Calculated properties

- La2Y2Mg2AlGa (Pma2), 2 + 2 superlattice: r²SCAN avg. distance from Ga to its 13 NNs 3.395 Å